Computed values

Formula & Space group & Theory & Net magnetic moment [μB/atom] \\
\hline
CaV$_{2}$O$_{5}$ & Pmmn & B3PW91 & 0.0 \\